When an orthorhombic Pd2B(010)/cubic OsSi(100) junction is calculated with r²SCAN+rVV10 (remark: this method failed a lab check: work of separation), the work of separation is 3.50 J/m².
We ran r²SCAN+rVV10 with HSE06 band edges on orthorhombic Cs2S3(110) covered by tetragonal NbRu(111) (remark: this method failed a lab check: a barrier's change between two metals on one substrate) and found that its electron barrier is 1.77 eV and its hole barrier is 0.65 eV.
We ran r²SCAN+rVV10 on a tetragonal Cu2CdSnTe4(001)/hexagonal BN(0001) junction and found that its work of separation is 0.27 J/m², its shortest distance across is 3.53 Å and its interface dipole is 0.30 eV.
When P21212 Pd7Se4(100) on Cmcm Ta3N5(110) is calculated with r²SCAN+rVV10 with HSE06 band edges (remark: this method failed a lab check: a barrier's change between two metals on one substrate), the electron barrier is 0.58 eV and the hole barrier is 1.66 eV.
We ran r²SCAN+rVV10 on a monoclinic Nb2Se3(10-1)/tetragonal TiH2(101) junction and found that its work of separation is 0.77 J/m², its shortest distance across is 2.31 Å and its contact potential is 0.70 eV.
When Rh(111) on top of B2O3(01−11) (trigonal boria type) is calculated with r²SCAN+rVV10 with HSE06 band edges, the electron barrier is 4.09 eV.
We ran r²SCAN with HSE06 band edges on TiGe2 on N-terminated diamond(111) (remark: this method failed its lab check) and found that its electron barrier is 0.48 eV and its hole barrier is 4.82 eV.
When a hexagonal NbN(10-11)/SiO2(100) (P4_12_12) junction is calculated with r²SCAN+rVV10, the shortest distance across is 1.97 Å.
We ran r²SCAN with HSE06 band edges on the HfB2/Cd2SeTe(001) contact (remark: this method failed a lab check: a barrier's change between two contacts on one III–V crystal; this method failed a lab check: a barrier's change between two nitrides or other such compounds on Si or Ge) and found that its electron barrier is -0.06 eV and its hole barrier is 1.16 eV.
When V(110) on top of YF3(111) (β-YF3 type) is calculated with r²SCAN+rVV10 (remark: this method failed a lab check: a work of adhesion's change between two substrates), the work of separation is 1.12 J/m², the work of adhesion (at most twice the metal's surface energy) is 1.12 J/m² and the contact angle is 128 degrees.
We ran r²SCAN+rVV10 with HSE06 band edges on Fm-3m LaSe(100) on Pbca HfO2(001) (remark: this method failed a lab check: a barrier's change between two metals on one substrate) and found that its electron barrier is 0.67 eV and its hole barrier is 5.34 eV.
We ran r²SCAN+rVV10 on P6/mmm LaCu2(10-11) on Fm-3m CrN(100) (remark: this method failed a lab check: work of separation) and found that its work of separation is 1.94 J/m².